First-principles data

Within HSE06, Ba₂IrAuN (P4/mmm, tetragonal) (remark: without LO-TO splitting) is found to have a highest phonon wavenumber at q = 0 (without LO–TO splitting) of 821 cm⁻¹. Ba₃Ga₃Ge₂SbO₁₄ (P321, trigonal) was studied in PBEsol, where its volume equals 14 Å^3/atom. KHS (potassium hydrogen sulfide) (I4/m, tetragonal) was studied in PBEsol (remark: without LO-TO splitting), where its highest phonon wavenumber at q = 0 (without LO–TO splitting) equals 2264 cm⁻¹. ScZnRhO4 (Imma) (+1.5% biaxial strain in the (100) plane) was studied in HSE06, where its calculated bandgap equals 2.6 eV. NbCo4Ga (F-43m) was studied in PBEsol, where its ν (Hill average) equals 0.331, its polycrystalline longitudinal sound velocity equals 6.249 km s⁻¹, its isotropic aggregate V_S equals 3.142 km s⁻¹ and its Debye temperature derived from elastic moduli equals 461.3 K. CsK₂RbAu₂P₂ (Pm, monoclinic) (-1% isotropic strain within the (001) plane) was studied in r²SCAN (remark: without LO-TO splitting), where its highest phonon wavenumber at q = 0 (without LO–TO splitting) equals 309 cm⁻¹. Au₄Se₄Br₃F (P1, triclinic) was studied in PET-MAD-S 1.6 (machine-learned potential), where its formation energy per atom equals -0.3 eV/atom. BaAg₂GeSSe₃ (P1, triclinic) (ε_[100] = -2%, uniaxial) was studied in HSE06, where its minimum optical phonon frequency ω_min at the Γ point (imaginary modes negative) equals 28.99 cm⁻¹. TaCu (Cmmm, orthorhombic) (at the lattice parameters of TaAl) was studied in HSE06, where its calculated bandgap equals 0.0 eV. ZrSn₂S₄Se₂ (P3m1, trigonal) (at p = 1 GPa) was studied in HSE06+D3(BJ), where its volume equals 22 Å^3/atom. Within revTPSS, AgInTe₂ (silver indium telluride) (R3m, rhombohedral) is found to have a DOS within ~0.2 eV of E_F of 0.158 states/eV per atom, a mean carrier speed at the Fermi energy of 3.433 10⁵ m/s and an E − E(I4̄2d) of 53.06 meV/atom. Mg₂Al₃GaO₈ (Cm, monoclinic) was studied in HSE06, where its volume equals 9 Å^3/atom. CdHgZnSe3 (Cm) was studied in PET-OMat-S (machine-learned potential) (remark: without LO-TO splitting), where its highest phonon wavenumber at q = 0 (without LO–TO splitting) equals 196 cm⁻¹. Within OFR2, Ti3RuAg4 (P4/mmm) (remark: doubtful: it includes the strain energy of another functional's geometry) is found to have a formation energy per atom of -0.1 eV/atom. Within PET-MAD-S 1.6 (machine-learned potential), In₂BAlSb₄ (Pm, monoclinic) is found to have a K_0 of 51 GPa. Within HSE06, LaAuAl₆ (P4/mmm, tetragonal) is found to have a calculated bandgap of 0.0 eV. AuPO4 (C2/c) was studied in r²SCAN, where its lattice parameter a equals 7.725 Å, its cell length c equals 7.726 Å, its crystal density equals 5.700 g/cm^3, its mean nearest-neighbour distance equals 1.618 Å, its β (conventional cell) equals 97.78 degrees and its avg. distance from P to its 4 NNs equals 1.545 Å. CuZnHgBSe₄ (I4̄, tetragonal) (at the lattice parameters of CuZnHgBS₄) was studied in PBEsol, where its minimum optical phonon frequency ω_min at the Γ point (imaginary modes negative) equals -31.04 cm⁻¹. Tl2Ga3P3S3 (Pm) was studied in r²SCAN, where its hole effective mass (harmonic mean over directions) equals 1.116 m_0. Within HSE06, Hf2ZnIn (P4/mmm) is found to have a calculated bandgap of 0.0 eV. Within PBEsol, Sn₃SSeTe (P3m1, trigonal) is found to have a formation energy per atom of -0.4 eV/atom. Within LDA, Rb₃TeF (Pm3̄m, cubic) (+2% isotropic strain within the (001) plane) is found to have a strain energy E_s of 3.911 meV/atom and a ⟨σ_∥⟩ (tension positive) of 1.030 GPa. Within SevenNet-0 (machine-learned potential), Ca₂AlBiO₆ (I4/m, tetragonal) (remark: without LO-TO splitting) is found to have a highest phonon wavenumber at q = 0 (without LO–TO splitting) of 667 cm⁻¹. TiRuFeGe (F4̄3m, cubic) (uniaxial strain ∥ [001]: +3%, transverse dimensions constant) was studied in PBEsol (remark: without LO-TO splitting), where its highest phonon wavenumber at q = 0 (without LO–TO splitting) equals 262 cm⁻¹. cubic BaNbO₃ (at p = 5 GPa) was studied in SCAN, where its DOS within ~0.2 eV of E_F equals 0.242 states/eV per atom. Within M05-2X, 9R perovskite barium metasilicate (ε_[11̄00] = -4.5%, uniaxial) is found to have a calculated minimum direct energy gap of 9.537 eV. BaTi2O5 (Pmmn) was studied in HSE06, where its calculated minimum direct energy gap equals 4.883 eV. Within r²SCAN, HfZr₂SiO₈ (I4̄2m, tetragonal) is found to have a formation energy per atom of -3.5 eV/atom. Within r²SCAN, CsYIn₂Br₆ (R3, rhombohedral) (at the lattice parameters of CsLaIn₂Br₆) (remark: without LO-TO splitting) is found to have a highest phonon wavenumber at q = 0 (without LO–TO splitting) of 174 cm⁻¹. Within r²SCAN, Mg₃HgO₄ (C2/m, monoclinic) is found to have a m_e* of 0.29 m_0. CsRbLi₄Bi₂ (Pmm2, orthorhombic) was studied in LDA (remark: doubtful), where its hole effective mass (harmonic mean over directions) equals 0.178 m_0. PSe₂ (C2, monoclinic) was studied in r2SCAN+D3(BJ), where its mean Se-site bond distance (CN = 2) equals 2.314 Å.